Computed values

SrRh2Sn2 in I4/mmm, using the SrAg2Sn2 cell parameters
functional: PBEsol
out-of-plane (c-axis) ρλ product: 21.12 10⁻¹⁶ Ω m²

tantalum diantimonide in P4/nmm
functional: PBEsol
out-of-plane (c-axis) ρλ product: 27.20 10⁻¹⁶ Ω m²

Cu3Zn2Sb in P-3m1
functional: r²SCAN
out-of-plane (c-axis) ρλ product: 6.381 10⁻¹⁶ Ω m²

SrCuSn3 in I4mm, using the SrCuGe3 cell parameters
functional: r²SCAN
out-of-plane (c-axis) ρλ product: 67.97 10⁻¹⁶ Ω m²

ZrMo2B2 in I4/mmm, using the ZrV2B2 cell parameters
functional: PBEsol
out-of-plane (c-axis) ρλ product: 10.03 10⁻¹⁶ Ω m²

PtPdNi2Si2 in P4mm, -1.6% axial strain in the [001] direction
functional: PBEsol
out-of-plane (c-axis) ρλ product: 31.76 10⁻¹⁶ Ω m²
energy relative to the unstrained structure: 2.692 meV atom⁻¹
longitudinal stress in uniaxial tension (+) or compression (−): -4.384 GPa

BaSrCd2Zn2 in P-3m1
functional: PBEsol
out-of-plane (c-axis) ρλ product: 18.27 10⁻¹⁶ Ω m²
Poisson's ratio (Hill): 0.356
isotropic aggregate V_P: 2.868 km s⁻¹
transverse sound velocity v_t of the polycrystalline aggregate: 1.357 km s⁻¹
Debye temperature derived from elastic moduli: 149.9 K

LaNi2Si in R-3m
functional: PBEsol
out-of-plane (c-axis) ρλ product: 22.92 10⁻¹⁶ Ω m²

Ti2WAl3 in P-3m1
functional: r²SCAN
out-of-plane (c-axis) ρλ product: 11.96 10⁻¹⁶ Ω m²

ZrAuAl in P63mc, on the lattice of ZrAuGa
functional: PBEsol
out-of-plane (c-axis) ρλ product: 36.89 10⁻¹⁶ Ω m²

Sr2CaMg3 in P4/mmm
functional: PBEsol
out-of-plane (c-axis) ρλ product: 15.01 10⁻¹⁶ Ω m²

SrPtSb in P63/mmc
functional: PBEsol
out-of-plane (c-axis) ρλ product: 37.48 10⁻¹⁶ Ω m²

SrCa2LiN in P4/mmm, using the SrCa2AgN cell parameters
functional: r²SCAN
out-of-plane (c-axis) ρλ product: 15.91 10⁻¹⁶ Ω m²

AlB2-type scandium diboride in P6/mmm
functional: r²SCAN
out-of-plane (c-axis) ρλ product: 12.12 10⁻¹⁶ Ω m²

Ca2RhNiGe2 in P-4m2
functional: r²SCAN
out-of-plane (c-axis) ρλ product: 21.91 10⁻¹⁶ Ω m²

Rh2PtAl3 in P4/mmm
functional: r²SCAN
out-of-plane (c-axis) ρλ product: 26.59 10⁻¹⁶ Ω m²